formula & space group & functional & λep including spin-orbit effects \\
\hline
ThBi & Fm-3m & linear response in PBEsol, with spin-orbit coupling & 0.42 \\
ThPb3 & Pm-3m & linear response in PBEsol, with spin-orbit coupling & 0.80 \\
LiPb3 & Pm-3m, No. 221 & linear response in PBEsol, with spin-orbit coupling & 1.34 \\
ReTc2Ti & Fm-3m, No. 225 & linear response in PBEsol, with spin-orbit coupling & 0.83 \\
COsTc2 & P-6m2, No. 187 & linear response in PBEsol, with spin-orbit coupling & 0.38 \\
Au2BaSb2Sr & P-6m2, No. 187 & linear response in PBEsol, with spin-orbit coupling & 0.17 \\